DFT results

Formula, Symmetry, Case, Theory, Remark, Result
RhCuF6 (rhodium copper fluoride), C2/m, "C2/m ordered phase, 33% dissimilar pairs", SevenNet-l3i5 (machine-learned potential), doubtful: it includes the strain energy of another functional's geometry, E_form -1.45 eV/atom
Cu2Cr3VS8 (copper chromium vanadium sulfide), R-3m, -, r2SCAN, -, bulk modulus B 98 GPa
HfZr5N6 (hafnium zirconium nitride), P-62m, using the HfZr5O6 cell parameters, r2SCAN, -, bulk modulus B 232 GPa
KNdO2 (potassium neodymium oxide), R-3m, -, MS-PBEl, -, DOS near E_F (about ±0.2 eV) 0.799 states/eV per atom; Fermi-surface average of v_F 1.071 10⁵ m/s; spin polarization near the Fermi level 100 %; highest spin magnetic moment among all atomic sites 2.738 Bohr magnetons
6H-ZnS, -, (10-10) in-plane biaxial strain of +2%, PBEsol, -, E_strain 5.946 meV per atom; half-trace of the in-plane stress tensor (compression negative) 2.693 GPa
PbSi4C4Sn, Cm, -, r2SCAN, doubtful: it includes the strain energy of another functional's geometry, E_form 0.45 eV/atom
Cd2Mg3S3Se2, Imm2, "+1.6% biaxial strain in the (010) plane, other dimensions held", PET-MAD-S 1.6+D3(BJ) (machine-learned potential), -, E_strain 4.943 meV per atom; half-trace of the in-plane stress tensor (compression negative) 1.936 GPa
RaSr2Hg6As6 (radium strontium mercury arsenide), P-31m, using the RaSr2Cd6As6 cell parameters, r2SCAN, -, DOS near E_F (about ±0.4 eV) 0.079 states/eV per atom
Pd-Ni-Au compound Pd9Ni2Au, P4/mmm, external pressure of 6 GPa, PBEsol, -, average volume per atom 13.7 Å3/atom
Hf15Co, Cmmm, -, PBEsol, -, average volume per atom 20.7 Å3/atom
CH6N3O4Re, P-1, at 4 GPa, rVV10, -, onset energy of strong light absorption (abs. coeff. 10/μm) 3.938 eV; reflectivity R(λ = 589 nm) 13.66 %; 589 nm refractive index 2.173; imaginary refractive index (589 nm) 0.000; 193 nm refractive index 1.972; imaginary refractive index (193 nm) 1.081
rock-salt CoN, -, -, LDA, -, magnetic moment 0.12 μ_B/atom
MgPtNiIn, F-43m, -, HSEsol, -, DOS near E_F (about ±0.2 eV) 0.367 states/eV per atom; Fermi-surface average of v_F 9.434 10⁵ m/s
Co-Pt-Ni compound Co6PtNi2, P-3m1, -, HISS, "doubtful: the run may have ended in a false, metastable or unconverged electronic or spin state", magnetic moment 1.60 μ_B/atom
Cd5Hg2Se2Te5, R3m, -, r2SCAN, -, average volume per atom 33.5 Å3/atom
Co-Cu compound CoCu11, C2/m, (010) in-plane biaxial strain of +1.5%, r2SCAN, doubtful, E_strain 4.751 meV per atom
ZrK2PoO6, Fm-3m, -, DSH, -, calculated E_g^dir 3.084 eV
Ni-Pd-Cu-Sn compound NiPd2CuSn4, C2/m, +2.4% [001] uniaxial strain, HISS, -, DOS near E_F (about ±0.2 eV) 0.302 states/eV per atom; E_strain 1.468 meV per atom; uniaxial stress (tension positive) 0.887 GPa
NbTe3 (niobium telluride), Cmcm, -, r2SCAN+rVV10, -, average volume per atom 26.8 Å3/atom
Mg-In-Cd compound Mg4In3Cd, P4/mmm, -, HSE06, doubtful: it includes the strain energy of another functional's geometry, E_form -0.11 eV/atom
Mg-Lu-Cu compound MgLuCu2, Amm2, -, r2SCAN-L, -, DOS near E_F (about ±0.2 eV) 0.578 states/eV per atom; Fermi-surface average of v_F 4.972 10⁵ m/s
Cu-Pt compound CuPt, Pmma, -, LDA, -, DOS near E_F (about ±0.2 eV) 0.878 states/eV per atom
Ge2Te3, P-31m, -, r2SCAN+rVV10, -, DOS near E_F (about ±0.2 eV) 0.363 states/eV per atom
Pu-Pt compound PuPt3, Pm-3m, -, HSE06, doubtful, magnetic moment 1.05 μ_B/atom
Pd-Au compound Pd5Au, P4/mmm, -, EAM (force field), -, bulk modulus B 187 GPa
PdAu2, C2/m, -, PBEsol, -, average volume per atom 16.1 Å3/atom
C8H8Br4, P21/c, -, HSE06+D3(BJ), -, calculated band gap 4.52 eV
Yb3Ag2HgGe3 (ytterbium silver mercury germanide), Ima2, -, r2SCAN, "doubtful: the average over energy may be far from the value at the Fermi level itself, and can even change the other way", DOS near E_F (about ±0.4 eV) 4.432 states/eV per atom
Rb3CrTe4 (rubidium chromium telluride), I-43m, -, r2SCAN+rVV10, -, DOS near E_F (about ±0.2 eV) 0.644 states/eV per atom; spin polarization near the Fermi level 98.10 %; highest spin magnetic moment among all atomic sites 2.394 Bohr magnetons
ZnSnSb2, I-42d, +3% uniaxial strain along [100], BEEF-vdW, -, average volume per atom 33.9 Å3/atom
Ta-Mo compound Ta4Mo3, I4/mmm, -2% [100] uniaxial strain, PBEsol, -, average volume per atom 16.4 Å3/atom
LiAuCl2 (lithium gold chloride), R-3m, -, PBEsol, -, E_form -1.02 eV/atom